Computed values

Task: estimate the B3LYP-D4/C-PCM result for the second intermediate in the aqueous cleavage of the Si-N bond of Si(NH2)2F-N(SiH3)2 (a cluster model of silicon nitride) by water (3 further explicit waters, in pure water, associative path; at this point: adduct).
Answer: Si–N_LG distance (LG: leaving group) 1.756 angstrom, new-bond length d(Si–O) 1.680 angstrom and ∠(new ligand–central atom–leaving group) 114 °

Task: estimate the B3LYP-D4/C-PCM result for the first transition state in the aqueous cleavage of the Si-N bond of Si(CH3)2(NH2)-NHSiH3 (a cluster model of SiCN) by HF2⁻ (3 further explicit waters, etchant at 1 mol/L, associative path; at this point: Si-F forms).
Answer: Si–N_LG distance (LG: leaving group) 1.726 angstrom, imag. freq. (abs. value) 140 cm⁻¹, internuclear distance of the nascent Si–F bond 2.234 angstrom and angle of the bond being formed to the leaving-group bond 80 °

Task: estimate the B3LYP-D4/C-PCM result for the third transition state in the aqueous cleavage of the Si-N bond of SiH2(NH2)-NHSiH3 (a cluster model of hydrogen-rich nitride or polysilazane) by HF with H3O⁺ (3 further explicit waters, etchant at 1 mol/L, its parts already together, associative path; at this point: Si-F forms and H transfer).
Answer: Si–N_LG distance (LG: leaving group) 2.038 angstrom, imag. freq. (abs. value) 146 cm⁻¹, internuclear distance of the nascent Si–F bond 2.361 angstrom and angle of the bond being formed to the leaving-group bond 84 °

Q: What does B3LYP-D4/C-PCM give for the second intermediate in the aqueous cleavage of the Si-N bond of Si(NH2)3-N(CH3)SiH3 (a cluster model of SiCN) by HF with H3O⁺ (3 further explicit waters, etchant at 1 mol/L, its parts already together, associative path; at this point: adduct)?
A: The Si–N_LG distance (LG: leaving group) is 1.779 angstrom.

Task: estimate the B3LYP-D4/C-PCM result for the fifth transition state in the aqueous cleavage of the Si-N bond of Si(NH2)2(OH)-NHSiH3 (a cluster model of silicon nitride) by HF with acetic acid (3 further explicit waters, etchant at 1 mol/L, its parts already together, associative path; at this point: Si-N breaks).
Answer: Si–N_LG distance (LG: leaving group) 2.833 angstrom and imag. freq. (abs. value) 93 cm⁻¹

Q: What does B3LYP-D4/C-PCM give for the seventh intermediate in the aqueous cleavage of the Si-N bond of Si(NH2)3-NHSi(NH2)3 (a cluster model of silicon nitride) by HF with H3O⁺ (3 further explicit waters, etchant at 1 mol/L, its parts already together, associative path; at this point: adduct)?
A: The Si–N_LG distance (LG: leaving group) is 1.978 angstrom.

Task: estimate the B3LYP-D4/C-PCM result for the first transition state in the aqueous cleavage of the Si-N bond of Si(NH2)2-NH in the ring Si(NH2)2NH(SiH2NH) (a cluster model of silicon nitride) by water (helped by H3PO4) (3 further explicit waters, etchant at 1 mol/L, associative path; at this point: Si-O forms).
Answer: Si–N_LG distance (LG: leaving group) 1.732 angstrom, imag. freq. (abs. value) 91 cm⁻¹, internuclear distance of the nascent Si–O bond 2.517 angstrom and angle of the bond being formed to the leaving-group bond 85 °

Task: estimate the B3LYP-D4/C-PCM result for the second transition state of H3PO4-aided water attack on the silicon nitride model cluster Si(NH2)3-NH2 in aqueous solution (Si–N cleavage pathway) (3 further explicit waters, etchant at 1 mol/L, associative path; at this point: H transfer).
Answer: Si–N_LG distance (LG: leaving group) 1.919 angstrom and imag. freq. (abs. value) 832 cm⁻¹

Q: What does B3LYP-D4/C-PCM give for the second transition state in the aqueous cleavage of the Si-N bond of Si(NHSiH3)2F-NHSiH3 (a cluster model of silicon nitride) by HF with H3O⁺ (3 further explicit waters, etchant at 1 mol/L, its parts already together, associative path; at this point: H transfer)?
A: The Si–N_LG distance (LG: leaving group) is 1.708 angstrom and the imag. freq. (abs. value) is 945 cm⁻¹.

Q: What does B3LYP-D4/C-PCM give for the second intermediate in the aqueous cleavage of the Si-N bond of Si(NH2)3-N(CH3)2 (a cluster model of SiCN) by water (helped by H3PO4) (3 further explicit waters, etchant at 1 mol/L, associative path; at this point: adduct)?
A: The Si–N_LG distance (LG: leaving group) is 1.968 angstrom, the new-bond length d(Si–O) is 1.646 angstrom and the ∠(new ligand–central atom–leaving group) is 91 °.

Task: estimate the B3LYP-D4/C-PCM result for the first transition state in the aqueous cleavage of the Si-N bond of Si(NH2)3-NH2 (a cluster model of silicon nitride) by water (3 further explicit waters, in pure water, associative path; at this point: Si-O forms).
Answer: Si–N_LG distance (LG: leaving group) 1.727 angstrom, imag. freq. (abs. value) 117 cm⁻¹, internuclear distance of the nascent Si–O bond 2.570 angstrom and angle of the bond being formed to the leaving-group bond 178 °

Q: What does B3LYP-D4/C-PCM give for the first transition state in the aqueous cleavage of the Si-N bond of SiH(NH2)2-NHSiH3 (a cluster model of hydrogen-rich nitride or polysilazane) by water (3 further explicit waters, in pure water, associative path; at this point: Si-O forms)?
A: The Si–N_LG distance (LG: leaving group) is 1.707 angstrom, the imag. freq. (abs. value) is 94 cm⁻¹, the internuclear distance of the nascent Si–O bond is 2.774 angstrom and the angle of the bond being formed to the leaving-group bond is 75 °.